Crystal	System	Theory	Remark	Lowest resonant phonon-scattering frequency (sharp or broad, from the scattering phase shifts) [THz]
zincblende boron nitride	O interstitial (Oᵢ), q = +1, 1 unpaired spin	PBEsol (partly with r²SCAN force constants) + T-matrix	not checked against measurements; the defect's scattering is probably a little low; a charged defect's resonance can depend on the cell's size; leaves out scattering by the defect's spin or reorientation; from a small supercell, whose images affect the defect strongly	9.5